At the DFT-r2SCAN level, As substituting for Ge (8-fold site) in Y4Ni2SnGe4 (space group P-1) (1 in 12) shows a density of states within about 0.4 eV of the Fermi energy of 0.432 states/eV per atom.